DFT results

formula  space group  case  theory  remark  result
BaLaCuRuO6  I-4  99Ru Mössbauer spectrum  r2SCAN  -  Ru Mössbauer shift δ (w.r.t. Ru metal) 0.01 mm/s; nuclear quadrupole coupling constant of ruthenium -0.42 mm/s; electric field gradient V$_{zz}$ at Ru -5.43 ×10²¹ V/m²; asymmetry parameter of the electric field gradient at Ru 0.00
MnSn$_2$O$_2$Br$_2$  C2/m, No. 12  -  r²SCAN + SOC  -  MAE per unit volume 0.36 MJ/m³; magnetocrystalline anisotropy (MCA) 0.34 meV per magnetic atom
Ca$_2$MgBiSb  Cmc2$_1$, No. 36  -  HSE06  -  computed E$_g$ 0.71 eV
K$_2$UPuN$_4$  P2/m, No. 10  -  HSE06  -  computed E$_g$ 1.82 eV
V$_2$Zn  Fmmm, No. 69  -  r2SCAN  -  average QTAIM charge of V 0.27 e; average QTAIM charge of Zn -0.55 e
Ba$_2$Sn$_3$Ge  Pmm2, No. 25  -  r2SCAN  -  formation enthalpy -0.58 eV per atom
Ni$_2$SnP  Pnma, No. 62  -  r2SCAN  -  interband contribution to ε$_2$ at 0.5 eV 60; interband contribution to ε$_2$ at 0.75 eV 32; interband contribution to ε$_2$ at 1 eV 29; interband contribution to ε$_2$ at 1.25 eV 36; interband contribution to ε$_2$ at 1.5 eV 32; interband contribution to ε$_2$ at 2 eV 19
LaNiRhGaSb  P4/nmm, No. 129  -  r2SCAN  -  Rh 4d electron count per atom (filled states) 8.5; band center ε_4d − E$_F$ of occupied Rh states -2.49 eV; Ga 4s electron count per atom (filled states) 1.2; band center ε_4s − E$_F$ of occupied Ga states -6.80 eV; Ga 4p electron count per atom (filled states) 1.9; band center ε_4p − E$_F$ of occupied Ga states -3.08 eV
Rb2AsCl5  I4mm  -  r²SCAN+rVV10  -  electron effective mass 1.10 mₑ
C$_{26}$H$_{20}$Eu$_2$N$_4$O$_{18}$  P$\bar{1}$, No. 2  -  HSE06  -  computed E$_g$ 2.81 eV
BiSn$_3$S$_6$  P2$_1$/m, No. 11  -  r²SCAN+rVV10  -  formation enthalpy -0.44 eV per atom
Sr$_7$CaCo$_4$Fe$_4$O$_{24}$  R3m, No. 160  -  r²SCAN+U  -  density of states at the Fermi energy 0.13 per eV per atom
K$_2$LiAlCl$_6$  Fm$\bar{3}$m, No. 225  -  r²SCAN + SOC  -  valence-band spin-orbit splitting Δ$_{SO}$ 0.069 eV; valence-band spin splitting 0.00 meV; valence-band spin-splitting coefficient α 0.00 eV Å; spin splitting of the conduction band 0.00 meV; spin-splitting coefficient α for conduction electrons 0.00 eV Å
Ti$_3$PdC  C2/m, No. 12  -  r2SCAN  -  Ti 3d electron count per atom (filled states) 2.8; band center ε_3d − E$_F$ of occupied Ti states -1.99 eV; Pd 4d electron count per atom (filled states) 9.2; band center ε_4d − E$_F$ of occupied Pd states -3.82 eV; C 2p electron count per atom (filled states) 3.4; band center ε_2p − E$_F$ of occupied C states -3.59 eV
BaHg(SeO$_4$)$_2$  R$\bar{3}$, No. 148  -  r2SCAN  -  average QTAIM atomic volume of Ba 24.1 Å3; average QTAIM atomic volume of Hg 18.1 Å3; average QTAIM atomic volume of Se 8.4 Å3; average QTAIM atomic volume of O 15.1 Å3
Ta$_4$VSi$_3$  I4/mcm, No. 140  -  r2SCAN  -  plasma energy ħω_p 2.65 eV; Fermi velocity v$_F$ (rms) 3.11 ×10⁵ m/s; ρ·λ 24.0 ×10⁻¹⁶ Ω m²; lowest plasma frequency ω$_p$ 2.58 eV; ω$_p$,max 2.79 eV; electrical resistivity times electron mean free path (ρ·λ) for transport along the best axis 23.1 ×10⁻¹⁶ Ω m²
TiPdAuGa  F$\bar{4}$3m, No. 216  -  r2SCAN  -  Ga 4s electron count per atom (filled states) 1.2; band center ε_4s − E$_F$ of occupied Ga states -7.32 eV; Ga 4p electron count per atom (filled states) 2.6; band center ε_4p − E$_F$ of occupied Ga states -3.70 eV
ScMoB$_3$  Cmcm, No. 63  -  r2SCAN  -  magnitude of the Mo quadrupole coupling constant 4.60 MHz; max. NQR freq. (Mo) 1.27 MHz
Ca$_2$MgAu$_2$  P4/mbm, No. 127  -  r2SCAN  -  DOS at the Fermi level (SOC included) 0.55 per eV per atom
Ag$_2$AuSn$_4$  C2/m, No. 12  -  r2SCAN  -  elastic stiffness C44 20.4 GPa; elastic stiffness C55 13.6 GPa; elastic stiffness C66 17.2 GPa; elastic stiffness C15 -6.2 GPa; elastic stiffness C25 -5.4 GPa; elastic stiffness C35 -4.3 GPa
CuMnFeTe$_4$  P4$_1$22, No. 91  -  r2SCAN  -  Cu 3d electron count per atom (filled states) 9.8; band center ε_3d − E$_F$ of occupied Cu states -2.78 eV; Mn 3d electron count per atom (filled states) 5.5; band center ε_3d − E$_F$ of occupied Mn states -3.48 eV; Fe 3d electron count per atom (filled states) 6.6; band center ε_3d − E$_F$ of occupied Fe states -2.95 eV
KTlSb$_2$O$_4$  C2, No. 5  -  r2SCAN  -  electron mass 2° off the a-axis 0.46 mₑ; m$_e$* along b 0.58 mₑ; electron effective mass at 2° from the normal to the ab plane 1.8 mₑ
YAuTe$_2$  Cm, No. 8  -  r²SCAN+rVV10  -  formation enthalpy -1.03 eV per atom
LaCu3Ni4O12  Im-3  -  HSE06  -  computed spin-resolved band gap (one channel) 2.76 eV
Ba7Ta2Nb4O21  R-3m  -  r2SCAN  -  formation enthalpy -3.22 eV per atom
ScNiB$_2$  Pnma, No. 62  -  r2SCAN  -  CIELAB lightness L* 80; a* (CIELAB colour) 1; b* value 11; metric chroma C*$_{ab}$ 11
ScCoNiGa  F$\bar{4}$3m, No. 216  -  r2SCAN  metallic, and in good metals electrons carry most of the heat  Pugh's ratio B/G 1.79; longitudinal acoustic velocity 5.78 km s⁻¹; transverse sound velocity 3.27 km s⁻¹; average acoustic velocity 3.64 km s⁻¹; Debye temp. 455 K; amorphous limit of the lattice thermal conductivity 1.2 W m⁻¹ K⁻¹
Rh$_6$CuIn$_5$  Cmmm, No. 65  -  r2SCAN  -  bulk modulus 175 GPa
Ca15NiIr4O24  P2  -  HSE06  -  computed E$_g$ 1.27 eV
Rh$_2$CuAl$_3$  P4/mmm, No. 123  -  r2SCAN  -  minimum copper–aluminum bond distance d$_{min}$ 2.57 Å; minimum rhodium–aluminum bond distance d$_{min}$ 2.57 Å
ZrSnO$_4$  Cmmm, No. 65  -  GW (G₀W₀@r²SCAN)  -  computed minimum direct energy gap 4.36 eV; Z(VBM) 0.77; quasiparticle weight at the conduction band minimum 0.83; computed E$_{gap}$ with SO coupling 4.37 eV; computed smallest same-k valence-to-conduction gap with SOC 4.37 eV
Sr$_2$Au$_7$Sb  P$\bar{4}$m2, No. 115  -  r2SCAN  -  mean interband ε″ (800–2500 nm) 33